First-principles data

Compound & Symmetry & Method & Shear modulus [GPa] & Young's modulus [GPa] \\
\hline
tetragonal Ba3F12Sc2 & P4/mbm, #127 & r²SCAN & 30 & 77 \\